Formula, Case, Functional, Remark, Quadrupole interaction constant C_Q of the ⁷¹Ga nucleus [MHz]
amorphous 2:3:1 indium-gallium-zinc oxide, "Ga atom (bonded to 4 O at 1.84 to 1.91 Å), defect-free, quenched sample 7", LAK on r2SCAN geometries, "such values missed their lab check; a learned potential made the glass; the sign means little, as η is near 1", -18.0